r²SCAN+rVV10 run on Rb2LaYS4 [P2/m] finished: E(VB) − E(VB−1) = 0.00 eV
r²SCAN+rVV10 run on rhombohedral Cs1 S2 Sc1 [R-3m] finished: E(VB) − E(VB−1) = 0.00 eV
r²SCAN+rVV10 run on TlAgSeCl6 [P312] finished: E(VB) − E(VB−1) = 0.20 eV
DFT-r2SCAN run on CsLiPdF6 [P312] finished: E(VB) − E(VB−1) = 0.01 eV
r²SCAN+rVV10 run on rhombohedral Ag3 As2 Fr3 [R-3m] finished: E(VB) − E(VB−1) = 0.02 eV
DFT-r2SCAN run on tetragonal ZnSe (zinc(II) selenide) [P4_2/mnm] finished: E(VB) − E(VB−1) = 0.00 eV
r²SCAN+rVV10 run on monoclinic O1 Rb1 Tl1 [C2/m] finished: E(VB) − E(VB−1) = 0.76 eV
r²SCAN+rVV10 run on Bi3InS6 [R3m] finished: E(VB) − E(VB−1) = 0.20 eV